Task: estimate the HSE result for AZTS (space group Pc).
Answer: formation energy from the elements -0.51 eV atom⁻¹

Task: estimate the GGA-PBEsol result for Sr4Te3 (space group R-3m) (+2% strain applied along the [11-20] axis) (remark: without LO-TO splitting).
Answer: highest Γ-point phonon frequency 147 cm-1

Task: estimate the GGA-PBEsol result for LaAuZnGa2 (space group I-4m2).
Answer: cell volume per atom 19.6 Å^3/atom

Q: What does r²SCAN give for ordered ScSe0.5Te0.5 (space group P63/mmc)?
A: The phonon contribution to the basal-plane electrical resistivity at 300 K is 52.24 μΩ·cm, the ρph(300 K) along c is 25.95 μΩ·cm, the electron-phonon coupling strength λ is 0.310 and the electron mean free path λ (300 K) is 6.210 nm.